At the r2SCAN level, Cd2 Nb2 O7 [Ima2, no. 46] shows an electronic contribution to the dielectric constant of 5.57, a wavenumber of the lowest optical phonon at the Γ point of 31 cm^-1, an ω_max(Γ) with LO–TO splitting of 901 cm^-1, an average polar-mode frequency ⟨ω⟩ of 41 cm^-1 and a lattice contribution to the static permittivity of 283.2.
According to HSE06, CsCu3S2 [P-3m1] has a theoretical smallest valence-to-conduction band separation at the same k-point of 3.18 eV, a ρ of 3.71 g cm⁻³ and a formation energy ΔEcp relative to the most competing phases of -65 meV atom⁻¹.
According to r²SCAN+rVV10, Cd1 Na1 P1 [P6_3/mmc, no. 194] has a lowest optical phonon frequency of -62 cm^-1 and an ω_max(Γ) with LO–TO splitting of 335 cm^-1.
At the r2SCAN level, gamma-GaSe [R3m] shows an electron effective mass m* of 0.17 m_0. Measurements on GaSe (phase not stated) find an electron mass of 1.6 m_e (along c, indirect-gap conduction band minimum).
According to PBEsol, PaS [Fm-3m] has an enthalpy of formation of -1.7 eV/atom.
At the HSE06 level, Rb1 Se4 Ta1 Tl2 [I-42m, no. 121] shows a theoretical smallest valence-to-conduction band separation at the same k-point of 3.00 eV.
According to r2SCAN, Na2 O3 Sn2 [I2_13, no. 199] has a ρ of 4.76 g cm⁻³, a formation energy ΔEcp relative to the most competing phases of 131 meV atom⁻¹ and an atomisation energy per atom of 3.97 eV/atom.
According to r2SCAN, langasite-type La3Ga5ZrO14 has a ρ of 5.82 g cm⁻³, a formation energy ΔEcp relative to the most competing phases of 4 meV atom⁻¹ and an atomisation energy per atom of 5.98 eV/atom.
At the PBEsol level, Li2Sn4Sb3 [R-3m] shows a ρ of 6.31 g cm⁻³ and a DOS at EF of 0.39 per eV per atom.
According to r2SCAN, B4 Rh4 Y1 [P4_2/nmc, no. 137] has a ρ of 8.64 g cm⁻³, a formation energy ΔEcp relative to the most competing phases of 17 meV atom⁻¹, an atomisation energy per atom of 6.27 eV/atom and a DOS at EF of 0.47 per eV per atom.
At the r²SCAN+rVV10 level, ordered LiI0.5Br0.5 [Pna2_1, no. 33] shows a total magnetic moment per atom of 0.0 μ_B/atom.
At the PBEsol level, Rh1 Sc2 Y1 [Pnma, no. 62] shows an atomic volume of 22 A^3/atom.